Crystal & Symmetry & System & Theory & Remark & Result \\
\hline
Fe & Fm-3m & (111) surface, 11.8 Å film & rMS-RPBEl & doubtful & magnetic moment 2.76 μB/atom \\
MgPtPdAl & F-43m & - & HISS & - & density of states within about 0.2 eV of the Fermi energy 0.296 states/eV per atom; mean Fermi velocity ⟨v$_F$⟩ 11.22 10⁵ m/s \\
Sc11Ti2Cu13O26 & P1 & far pair & r2SCAN meta-GGA & - & net μ$_{spin}$ per cell 2 μB; largest single-site spin moment (m$_{max}$) 0.731 μB \\
As$_2$SeSiY$_4$ & I$\bar{4}$m2 & P replacing As (site 2 of 2), 1 in every 8 substituted & HSE06 hybrid DFT & - & energy of substitution -0.10 eV \\
Zr3Au2Zn4 & C2/m & - & HISS & - & theoretical energy gap 0.00 eV \\
ZrCl & - & neutral Zr vacancy in a sheet, 36-atom cell & r2SCAN+SOC & - & density of states within about 0.4 eV of the Fermi energy 0.410 states/eV per atom \\
GeSi3C3Sn & P1 & As substituting for C (site 6 of 6), 1 in 12 & r2SCAN meta-GGA & - & density of states within about 0.4 eV of the Fermi energy 0.132 states/eV per atom \\
Ge$_4$Ir$_3$Pt & Pm & Al replacing Ge (next to 4 Ir and 2 Pt), 1 in every 16 substituted & DFT (PBEsol) & - & density of states within about 0.4 eV of the Fermi energy 0.400 states/eV per atom \\
MoO$_2$ & Fm$\bar{3}$m & - & r2SCAN meta-GGA & - & magnetic moment 0.67 μB/atom \\
C$_3$Ta$_2$V$_2$ & P$\bar{1}$ & Hf replacing Ta, 1 in every 10 substituted & HSE06 hybrid DFT & - & density of states within about 0.4 eV of the Fermi energy 0.364 states/eV per atom \\
Cs2KRhCl6 & Fm-3m & - & HSE06 hybrid DFT & - & electron band mass 0.88 m₀ \\
Cd$_4$S$_3$Se & Cm & - & r2SCANh & - & theoretical energy gap 1.94 eV \\
ClSbSe & C2/m & atomically thin sheet, 4-layer slab & r2SCAN+D3(BJ)-ATM & - & electron affinity (EA) 4.85 eV \\
ilmenite NiO$_3$Ti & R$\bar{3}$ & P replacing Ti, 1 in every 8 substituted & DFT (PBEsol) & not the ground state & net μ$_{spin}$ per cell 15 μB; largest single-site spin moment (m$_{max}$) 1.458 μB \\
Ag$_2$GeHgS$_2$Se$_2$ & Fmm2 & - & DFT (PBEsol) & - & K$_0$ 60 GPa \\
BaInSrZn$_6$ & P3m1 & - & r2SCAN meta-GGA & - & density of states within about 0.4 eV of the Fermi energy 0.455 states/eV per atom \\